DFT results

crystal  symmetry  case  functional  remark  electron effective mass m* [mₑ]  expt.
KO3Cl  R3m  -  DFT (PBEsol)  -  1.40  -
anatase-type zirconium(IV) oxide  -  -  r2SCAN meta-GGA  -  0.65  -
NaK2Cl3  I4/mmm  -1% (001) biaxial strain  vdW-DF-cx  -  0.46  -
ordered Cd0.5Zn0.5S0.5Se0.5  Cm  -1.5% (010) biaxial strain  DFT (PBE)  -  0.11  -
ordered Ga0.2Al0.8P  Imm2  uniaxial strain ∥ [010]: +1%, transverse dimensions constant  LAK  doubtful  0.37  -
Sn3LaSrLiO9  P3m1  -  DFT (PBE)  -  0.20  -
AlB5N6  Amm2  -  revPBE  -  0.93  -
ordered Ga0.75Al0.25As  P3m1  -  DFT-LDA  -  0.05  -
ordered K0.5Li0.5TaO3  Cmmm  -  DFT (PBEsol)  -  0.39  -
TiGeN2O  Cc  +0.75% [001]/[100] shear strain  r2SCAN meta-GGA  -  2.14  -
SnAuTlF6  P3m1  -  DFT (PBE)  doubtful  1.84  -
WPb3O5BrCl  Cmcm  -  r2SCAN meta-GGA  -  1.87  -
AlCuC2O6  R-3  -  DFT (PBEsol)  -  1.22  -
AlGa4InN6  Cm  -  DFT (PBE)  -  0.15  -
ordered Sr0.5Ca0.5TiO3  Cmcm  +2% (001) biaxial strain  DFT (PBE)  doubtful  0.74  -
1T-HfSe2  P-3m1  +2.4% shear strain between [11-20] and [0001]  PBE+D3(BJ)  doubtful: the gap is so narrow that the bands may be inverted  0.39  -
TaLi2SbO6  R3  -  DFT (PBE)  -  0.68  -
ordered ZnS0.4Se0.4Te0.2  Imm2  -  GLLB-SC  -  0.14  -
LaAlO3 (lanthanum aluminium oxide)  P3m1  -  PW91  -  0.40  -
Na2Zn2O3  P43212  +2% biaxial strain in the (100) plane  DFT-LDA  -  0.24  -
Ti2HfBa3O9  Pmm2  -0.8% (001) biaxial strain  LAK  -  0.95  -
K2MnPI  Ima2  +1% biaxial strain in the (100) plane  DFT (PBE)  not the ground state  1.11  -
Y2InGaO6  P-6m2  +2% uniaxial strain along [1-100]  r2SCAN meta-GGA  -  0.40  -
ordered Sn0.5Si0.5O2  C2  -  rSCAN  -  0.62  -
Ti2PbBaO6  P4/mmm  -  DFT (PBEsol)  doubtful  0.63  -
SiO2 (silicon(IV) oxide)  C2/c  -0.8% [001] uniaxial strain  DFT (PBEsol)  -  0.55  SiO2 (amorphous): electron mass 0.5 m_e (film, tunnelling effective mass, thermally grown thin oxide, Fowler-Nordheim tunnelling)
Na4H3F  Pm-3m  -  rev-vdW-DF2  -  0.42  -
TiMoN2F4  Amm2  -  PW91  doubtful  0.62  -
Mo4S3Se2Te3  Pm  +3% biaxial strain in the (001) plane  PBE+D3(BJ)  doubtful  0.61  -
orthorhombic ferrous disulfide  -  -  DFT (PBE)  -  1.48  -
B1 magnesium monosulfide  -  -  GLLB-SC  -  0.39  -
ZrSi3C4  P3m1  -  DFT-LDA  -  0.21  -